Computed values

crystal	symmetry	functional	mass of F2 liberated in step 1 per unit mass of starting material [%]
MnF4	Cmce	r²SCAN+U	14.5